Crystal  Space group  Case  Method  Remark  Result
HfCu2  P6/mmm  (11-20) surface, 12.7 Å film  HSE03  -  calculated energy band gap 0.00 eV
monoclinic Ti<sub>2</sub>ZnAl<sub>2</sub>Ga  #10  -  r2SCAN  -  DOS near E<sub>F</sub> (about ±0.4 eV) 0.436 states/eV per atom; Ti<sub>2</sub>ZnAl<sub>3</sub>–Ti<sub>2</sub>ZnGa<sub>3</sub> mixing energy (Cmmm endmembers as reference) -6.257 meV atom⁻¹
orthorhombic Co<sub>2</sub>Pd<sub>6</sub>Ni (0 1 0)  #69  11.1 Å thick film  HSE06  -  calculated energy band gap 0.00 eV
hexagonal GaAl<sub>2</sub>As<sub>3</sub>  #186  Ge substituting for As (next to 4 Al), 1/24 substitution  mBEEF  doubtful: the moment doesn't fit the electron count, so bands are partly filled on this k-mesh  total magnetic moment per cell 0.556 Bohr magnetons; largest on-site spin moment 0.135 Bohr magnetons
tetragonal TaZnAl<sub>2</sub>  #123  neutral Ta-on-Al antisite, 32-atom simulation cell  r2SCAN  -  DOS near E<sub>F</sub> (about ±0.4 eV) 0.364 states/eV per atom
Mo2NiAl9  P1  neutral Al vacancy (site 1 of 5), 36-atom cell  r2SCAN  -  DOS near E<sub>F</sub> (about ±0.4 eV) 0.463 states/eV per atom
orthorhombic Co<sub>3</sub>Ni  #59  -  SevenNet-0 (machine-learned potential)  -  formation energy 0.02 eV/atom
tetragonal Sr<sub>2</sub>Ca  #139  -  r2SCAN  -  formation energy 0.02 eV/atom
Hf4CN  I41md  (110) surface, 5.3 Å film  vdW-DF2  doubtful: it includes the strain energy of another functional's geometry  γ<sub>surf</sub> 1.93 J/m^2
RhCoCu₂Al₆  P3m1  Hg-on-Al substitution (next to 6 Al, 1 Co, 1 Cu and 3 Rh), 1 in 18  r2SCAN  -  energy of substitution 1.94 eV
rhombohedral KIO<sub>3</sub>  #161  Cd substituting for K, 1/6 substitution  HSE06  -  energy of substitution 4.10 eV
PtPd3Ag2  P21/m  -  PET-OMat-S (machine-learned potential)  -  VRH shear modulus G 47.22 GPa; VRH Young's modulus 127.9 GPa; Voigt-Reuss-Hill Poisson ratio ν<sub>VRH</sub> 0.354; polycrystalline longitudinal elastic wave velocity v<sub>l</sub> 4.081 km s⁻¹; aggregate shear-wave velocity V<sub>S</sub> 1.938 km s⁻¹; Debye temperature Θ<sub>D</sub> from the average sound velocity 257.2 K